First-principles data

Within r2SCAN+rVV10, AlMe2Cl adsorbed on bare WC(0001), ending in W (molecular adsorbate, areal density 1.14 nm⁻²) (remark: at best metastable, as a reacted form is lower in r2SCAN+rVV10) is found to have a shortest bond from adsorbate Al to surface W of 2.71 Å, a shortest bond from adsorbate C to surface W of 2.68 Å, a shortest bond from adsorbate Cl to surface W of 2.66 Å, a largest change in Al-Cl bond length on adsorption of 0.100 Å, a largest change in Al-C bond length on adsorption of 0.044 Å and a largest change in C-H bond length on adsorption of 0.019 Å. Within PBE0-D3(BJ), gaseous GaEtCl2 is found to have a dipole moment of 3.14 D, a HOMO energy of -8.45 eV, a computed HOMO-LUMO gap of 7.27 eV, a zero-point energy of 177.4 kJ/mol, a standard entropy at 298 K of 377 J/(mol K) and a harmonic wavenumber of the strongest infrared band of 427 cm-1.